Simulation summary

## Cd<sub>3</sub>PtSe<sub>3</sub>Te in P4/mmm, tetragonal
r2SCAN meta-GGA results
volume: 22.7 Å³/atom

## Au<sub>2</sub>PdPt in P-6m2, hexagonal
DFT (PBE) results
volume: 16.7 Å³/atom